| compound | symmetry | system | theory | result | measured |
|---|---|---|---|---|---|
| CO3Tl2 | Cm, no. 8 | - | DFT (r2SCAN) | calculated density 6.77 g/cc; cohesive energy per atom 4.59 eV per atom | CO3Tl2 (monoclinic, C2/m): density = 7.11 g/cm³ (298 K) |
| BaSrSbF | P21/c | no spin | r²SCAN+rVV10 | calculated density 4.72 g/cc; cohesive energy per atom 4.38 eV per atom | - |
| LiH5TeO6 | P1 | - | r²SCAN+rVV10 | calculated density 3.59 g/cc; cohesive energy per atom 3.76 eV per atom | - |
| K5Mo11O31 | Amm2, no. 38 | - | DFT (r2SCAN) | calculated density 4.93 g/cc; energy relative to competing phases 16 meV per atom; cohesive energy per atom 5.46 eV per atom; density of states at the Fermi level 0.24 per eV per atom | - |
| AsAt3Ba3 | Pmmm, no. 47 | - | DFT (r2SCAN) | calculated density 5.45 g/cc; energy relative to competing phases 27 meV per atom | - |
| Au3Hg | R-3m, no. 166 | - | DFT (r2SCAN) | calculated density 17.68 g/cc; energy relative to competing phases 76 meV per atom; cohesive energy per atom 2.62 eV per atom; density of states at the Fermi level 0.26 per eV per atom | - |
| HoLuS3 | R3, no. 146 | - | r²SCAN+rVV10 | calculated density 5.79 g/cc; energy relative to competing phases 30 meV per atom | - |
| Na2Ir(OH)6 | P-1 | - | r²SCAN+rVV10 | calculated density 4.24 g/cc; energy relative to competing phases 21 meV per atom; cohesive energy per atom 3.95 eV per atom | - |
| AuBaH3 | P4/mbm, no. 127 | - | DFT (r2SCAN) | calculated density 7.91 g/cc; energy relative to competing phases 41 meV per atom; cohesive energy per atom 2.89 eV per atom; density of states at the Fermi level 0.18 per eV per atom | - |
| Ce3Tl | Pm-3m, no. 221 | - | DFT (PBE) | calculated density 9.06 g/cc; energy relative to competing phases -2 meV per atom; cohesive energy per atom 3.91 eV per atom; density of states at the Fermi level 2.93 per eV per atom | - |
| I4O3Ta2 | I4_132, no. 214 | - | DFT (r2SCAN) | calculated density 4.96 g/cc; energy relative to competing phases 64 meV per atom; cohesive energy per atom 4.96 eV per atom | - |
| KBaPtAs | Pnma | - | DFT (r2SCAN) | calculated density 6.75 g/cc; cohesive energy per atom 3.71 eV per atom; density of states at the Fermi level 0.121 per eV per atom | - |
| Li2NiCu3Ge2 | P4/nmm | - | DFT (r2SCAN) | calculated density 7.02 g/cc; energy relative to competing phases 29 meV per atom; cohesive energy per atom 3.61 eV per atom; density of states at the Fermi level 0.28 per eV per atom | - |
| AlNi2O6Sr | C2/m, no. 12 | - | DFT (r2SCAN) | calculated density 4.51 g/cc; cohesive energy per atom 5.23 eV per atom; density of states at the Fermi level 0.278 per eV per atom | - |
| Ba2HfO6Th | R-3, no. 148 | - | DFT (r2SCAN) | calculated density 7.90 g/cc; cohesive energy per atom 6.96 eV per atom | - |
| BrCoI | P3m1, no. 156 | - | r²SCAN+U+rVV10 | calculated density 5.25 g/cc; energy relative to competing phases 24 meV per atom | - |